the As4Ga2In3Sb (11-20) surface in R3m (4.2 Å film) was studied in HSE06, where its conduction band minimum below the vacuum level equals 3.5 eV.